DFT results

Within DFT (r2SCAN), an O atom (bonded to 2 In and 1 Ga at 1.88 to 2.17 Å) in a-InGaZnO4 (quenched, defect-free, sample ID 7) (remark: such values missed their lab check; a learned potential made the glass) is found to have a quadrupole coupling C_Q of ¹⁷O of 6.48 MHz and a field-gradient asymmetry η of 0.49.

The band of the O-H stretch of hydrogen-bonded OH bonded to Si (the 2nd highest in wavenumber of 3 such; one mode per cell) at the reacting site after the step O-H* + SiMe2(NMe2)2 → O-SiMe(NMe2)2* + CH4 on amorphous SiO2 with 4.1 OH/nm² (1.5 nm² per periodic cell) was studied in r2SCAN+rVV10 (remark: not checked against measurements; one small patch, and a learned potential made the glass; the product may have lower forms), where its infrared intensity (per cell, field normal to the surface) equals 0.0 km/mol.

indium monophosphide (InP) (space group F-43m) (tensile axis ∥ [221], all other σ_ij = 0) was studied in DFT (r2SCAN), where its lowest phonon frequency (over a small supercell's wavevectors without the translations, negative if imaginary, at 17.5% tensile strain) equals 1.68 THz.

Within ωB97M-V//ωB97X-D3(BJ), gaseous InH(OH2) (name: aquahydridoindium) is found to have a In 5p share of the orbital emptied by vertical ionization of 34 %, a H 1s share of the orbital emptied by vertical ionization of 32 %, a In 5s share of the orbital emptied by vertical ionization of 29 % and a root-mean-square radius of the orbital emptied by vertical ionization of 1.9 Å.

SiMe3(NMe2) adsorbed on bare cubic TaN(100), distorted (coverage 0.65 per nm², reacted: split into SiC3H9 (on N) and C2H6N (on Ta), 1 Si-N bond opened) was studied in r2SCAN+rVV10 (remark: this method missed its lab check; the thin slab distorts; the surface is metastable, as it has a lower form; other products may be lower), where its reactive adsorption energy from the gas (negative if exothermic) equals -1.57 eV.

Within r2SCAN+rVV10, Au3/Ta(110) (lowest-energy 3D or upright configuration) is found to have a shortest Au-Au distance within the cluster of 2.64 Å, a shortest distance to a surface Ta atom of 2.68 Å, a net Bader charge on the cluster of -1.61 e, a net Hirshfeld spin moment on the cluster of 0.0 μB and an adhesion energy against the free cluster frozen in this shape (positive if bound) of 8.46 eV.

A Hf atom (bonded to 6 O at 1.95 to 2.43 Å; 5.9 Å into the amorphous HfO2 from the interface) in a stack of a-HfO2/a-InGaZn4O7 stack was studied in r2SCAN ΔSCF on HSE06 geometries (remark: atoms' shifts narrowly missed their lab check; one small model of the interface; the frozen core made Hf's shifts 21% too large in test molecules), where its core-level Hf 4f binding-energy shift (relative to the mean line inside the amorphous HfO2) equals 0.27 eV.

Within DFT (LDA), wurtzite-type AlN with lutetium substituted on 33.3% of the cation sites ((0001) thin film, in-plane biaxial strain -3%, one Al32Lu16N48 quasirandom supercell, homogeneous ferroelectric switching along the path through the planar h-BN-like configuration) (remark: the same calculation in r2SCAN+rVV10 missed its lab check; real films switch at far lower fields) is found to have an intrinsic coercive field from the path's steepest slope (forward) of 49.4 MV/cm and an intrinsic coercive field from the path's steepest slope (backward) of 47.5 MV/cm.

the reaction RuF* → Ru* + F* on Ru(0001) precovered with 9.8 NH per nm² (slab cell with a surface area of 1.02 nm²) was studied in harmonic transition-state theory on RPBE//rev-vdW-DF2 (remark: the layer rearranges into a higher form than its reference, and a lower one may exist; the barrier may be too high, as the path starts above the reactants' lowest state), where its log10 of the backward rate constant in s⁻¹ (300 °C, per site at unit coverages) equals 6.3.

the reaction cyclo[C(CH2CH3)(SiCl3)CHCHCHCH]* → cyclo[C(CH2CH3)(SiCl2)CHCHCHCH]* + Cl* on Ni-terminated δ-Ni2Si(100) (axes b < a < c) was studied in harmonic transition-state theory on r2SCAN+rVV10//rev-vdW-DF2 (remark: the same calculation in rev-vdW-DF2 missed its lab check on barriers), where its log10 of the forward rate constant in s⁻¹ (200 °C) equals 3.8, its log10 of the forward rate constant in s⁻¹ (300 °C) equals 5.2, its log10 of the forward rate constant in s⁻¹ (400 °C) equals 6.2, its log10 of the backward rate constant in s⁻¹ (300 °C, per site at unit coverages) equals -7.0 and its log10 of the reaction probability per collision from the gas (300 °C) equals 0.0.

Within r2SCAN+rVV10, thiophene adsorbed on bare anatase TiO2(101) (coverage 0.86 per nm², intact) is found to have a deformation energy of the surface of 0.06 eV, a deformation energy of the adsorbate of 0.01 eV, an interaction energy of the deformed adsorbate and surface of -0.75 eV and a nonlocal dispersion term of the adsorption energy of -0.33 eV.

Within ωB97M-V without VV10//ωB97X-D3(BJ), gaseous WCl (name: tungsten monochloride) (remark: not checked against measurements) is found to have a mean static electronic polarizability of 10.5 Å³.

K on Ta's site in B-Ta2O5 (space group C2/c) was studied in DFT (r2SCAN) (remark: the spin is unsure), where its unpaired electrons (charge +2) equals 0.0, its unpaired electrons (charge +1) equals 1, its unpaired electrons (charge -1) equals 1, its unpaired electrons (charge -2) equals 0.0 and its unpaired electrons (charge -4) equals 0.0.

A Zn atom (bonded to 3 O; to 4 O without the defect; 1.53 Å from the defect) at an O vacancy (charge 0; the missing O was bonded to 1 In, 1 Ga and 1 Zn; nearest metals Zn at 1.5 Å, Ga at 1.7 Å, In at 2.7 Å, Zn at 3.2 Å and Zn at 3.4 Å) in amorphous mixed oxide of indium, gallium and zinc in the atomic proportions 5:1:6 was studied in HSE06 on r2SCAN geometries (remark: such values missed their lab check; a learned potential made the glass; it may ionize in a larger cell), where its quadrupole coupling C_Q of ⁶⁷Zn equals 21.3 MHz.

The reaction MoO2Br2 → MoOBr2* + O* on clean TiSi2(001) with the C54 structure (in-plane cell area 1.57 nm²) was studied in r2SCAN+rVV10 (remark: not checked against measurements; other bonds change too; the slab has a lower form), where its reaction energy (from the separated reactants to the adsorbed products) equals -5.80 eV.

thermal ALD of IrAl on Al/Ir-terminated IrAl(110) from IrCp(CO)2, then Al(N(CH3)2)3, then H2 (doses: 10 Pa for 2 s then 100 Pa for 10 s then 100 Pa for 10 s, with 5 s purges) was studied in a mean-field microkinetic model on RPBE//rev-vdW-DF2 (worse than guessing on published processes) (remark: this model missed its lab check; the model has no sink for the precursor's carbon, so any that stays limits growth; self-limited growth, off the film's composition, with solid C favoured; not yet steady), where its net Al growth per cycle (300 °C) equals 0.024 atoms/nm² and its net Ir growth per cycle (300 °C) equals 0.32 atoms/nm².